First-principles data

SiOCH, modeled as methylated amorphous SiO2 with 2.8 Si-CH3 and 1.4 OH per nm², reaction OH* + FC6H4NH2 → C6H5FN* + H2O, 1.45 nm² of surface per supercell / rev-vdW-DF2//r²SCAN+rVV10 (remark: r2SCAN+rVV10 missed its lab check on barriers; one patch of a glass that a learned potential made; the slab may have a lower form) / transition-state energy relative to the adsorbed state 1.81 eV / energy of the transition state with respect to the separated reactants 0.90 eV
H/Ge(110) surface, H-covered everywhere but the reaction site, reaction GeCl4(g) → GeCl3* + Cl* (dissociative adsorption) at two bonded surface atoms (bare Ge and bare Ge), slab model with a 1.36 nm² lateral cell / rev-vdW-DF2//r²SCAN+rVV10 (remark: r2SCAN+rVV10 missed its lab check on barriers) / forward reaction barrier from the adsorbed state 0.25 eV / ETS − E(separated reactants) -0.10 eV / reverse barrier height Eb,rev 1.84 eV / overall kinetic barrier (largest cumulative energy climb between any state and a later one) 0.25 eV
AlN(0001) with 75% of the surface Al atoms bearing NH2 and 25% bearing NH3, reaction N-H* + Mo(C6H6)2 → N-Mo(C6H6)(C6H6·H)*, 1.00 nm² of surface per supercell / optB88-vdW//r²SCAN+rVV10 (remark: r2SCAN+rVV10 missed its lab check on barriers; a lower path may exist; the polar slab has an unscreened field) / transition-state energy relative to the adsorbed state 3.35 eV
Si(100)-(2×1):H with one H on each dimer atom, etch step (*O)(*Si)(*SiH)SiF + HF(g) + H2O(g) → (*O)(*Si)SiF2 + *SiH2 + H2O(g) (HF breaking the Si-Si dimer bond, with H2O as the proton's relay; O inserted in one of its back bonds), periodic surface cell, 1.18 nm² in area / HSE06-D3(BJ)//r²SCAN+rVV10 (remark: r2SCAN+rVV10 missed its lab check on barriers) / intrinsic barrier from the adsorbed state 1.09 eV / ETS − E_separated reactants 0.28 eV / reverse activation energy from the adsorbed products 2.22 eV
a-HfO2 (6.7 OH/nm²), reaction O-H* + HfCp2Me2 → O-Hf(C5H5)Me2* + CpH (HfCp2Me2 = bis(cyclopentadienyl)dimethylhafnium), 1.19 nm² of surface per supercell / ωB97M-V//r²SCAN+rVV10 (remark: r2SCAN+rVV10 missed its lab check on barriers; one patch of a glass that a learned potential made) / transition-state energy relative to the adsorbed state 1.36 eV / energy of the transition state with respect to the separated reactants 0.05 eV
amorphous Al2O3 with 7.2 OH per nm², reaction tBuCOOH → O2CtBu* + H* (by O-H scission; tBuCOOH = pivalic acid), 1.11 nm² cell / HSE06-D3(BJ)//r²SCAN+rVV10 (remark: r2SCAN+rVV10 missed its lab check on barriers; includes a surface proton's move; one patch of a glass that a learned potential made; the slab has a lower form) / transition-state energy relative to the adsorbed state 0.40 eV
β-Si3N4(0001) with 6.0 NH2 and 6.0 NH per nm², etch step (*N)2(*NH)Si(NH2) + H2O(g) → (*N)2Si(NH2)(OH)···*NH2 (H2O adding across the Si-N back bond (to *NH)), 1.50 nm² cell / HSE06-D3(BJ)//r²SCAN+rVV10 (remark: r2SCAN+rVV10 missed its lab check on barriers) / intrinsic barrier from the adsorbed state 1.97 eV / ETS − E_separated reactants 1.57 eV / transition-state energy relative to the final state, ETS − EFS 0.56 eV
otherwise clean Si(001)-2×1, with one Ge atom just under the site, reaction SiH2Cl* → SiHCl* + H* (decomposition of an adsorbed fragment; the group's H moves to a surface Si atom that is three or more bonds from its site, and its Si atom bonds to a surface Si atom that is two bonds from its site) at the two atoms of one dimer (Si-SiH2Cl and Si-Cl), 2.36 nm² cell / RPBE//r²SCAN+rVV10 (remark: r2SCAN+rVV10 missed its lab check on barriers; a bare dimer is flat rather than buckled in some state; a lower path may exist; a spin crossing wasn't calculated; its electronic state is in doubt) / activation barrier 1.19 eV / reverse barrier height Eb,rev 1.47 eV
Cu2O(100) with bridging OH at an areal density of 5.6/nm², standing in for copper's native oxide, reaction WF6 → WF5* + F* (with one of the surface's OH pulled off it and onto the W in the product's settled form, so that the unit has no bond to the surface), 1.43 nm² of surface per supercell / rev-vdW-DF2//r²SCAN+rVV10 (remark: r2SCAN+rVV10 missed its lab check on barriers; a lower path may exist) / transition-state energy relative to the adsorbed state 0.75 eV / energy of the transition state with respect to the separated reactants 0.30 eV
4H-SiC(0001) surface with each outermost Si atom capped by a single H, reaction Si-H* + RuCp2 → Si-Ru(C5H5)* + CpH (RuCp2 = bis(cyclopentadienyl)ruthenium), 0.98 nm² of surface per supercell / HSE06-D3(BJ)//r²SCAN+rVV10 (remark: r2SCAN+rVV10 missed its lab check on barriers; a higher saddle may lie on the way; on the hexagonally stacked one of this polytype's two terraces) / transition-state energy relative to the adsorbed state 3.18 eV / energy of the transition state with respect to the separated reactants 2.65 eV
amorphous SiC:H dielectric whose H atomic fraction is 42% (represented by Si40C44H60), reaction Si-Si + HF → Si-F + H-Si of one molecule with one Si-Si bond, for the bond with the lowest-lying transition state identified / r²SCAN on r²SCAN+rVV10 geometries (remark: barely checked against measurements; the glass is a bond-switching model; probably about 0.2 eV too low, to judge by coupled cluster on molecules) / activation energy Ea from the lowest-energy pre-reaction state at the bond 1.09 eV
clean GaN (10-10), reaction Mg (adatom) + Ga (top layer) → Mg (top layer) + Ga (adatom) (an adatom's exchange into the top layer), slab model with a 1.32 nm² lateral cell / RPBE//r²SCAN+rVV10 (remark: not checked against measurements) / activation barrier 0.66 eV / reverse barrier height Eb,rev 1.70 eV
amorphous WO3 with 4.1 OH per nm² (a model of tungsten's native oxide), reaction [C4H9O3P]H* + Ru(EtCp)2 → [C4H9O3P]Ru(EtCp)* + EtCpH (Ru(EtCp)2 = bis(ethylcyclopentadienyl)ruthenium) at a full inhibitor layer of butylphosphonic acid (bound by BuPO3H2 + OH* → PC4H10O3* + H2O; 1.4 per nm²), 1.46 nm² cell / rev-vdW-DF2//r²SCAN+rVV10 (remark: not checked against measurements; its electronic state is in doubt; may be too low, as electrons probably enter the slab's coarsely sampled conduction band; one patch of a glass that a learned potential made) / transition-state energy relative to the adsorbed state 2.47 eV
bare (100) face of TiN, reaction [C6H5N]H* + Ru(EtCp)(dmpd) → [C6H5N]Ru(EtCp)* + Hdmpd (Ru(EtCp)(dmpd) = (2,4-dimethylpentadienyl)(ethylcyclopentadienyl)ruthenium) at a full inhibitor layer of aniline (bound by aniline → C6H6N* + ½ H2; 4.5 per nm²), 1.78 nm² of surface per supercell / r²SCAN+rVV10 (remark: not checked against measurements; from a constrained structure, not a true saddle; its electronic state is in doubt) / transition-state energy relative to the adsorbed state 7.18 eV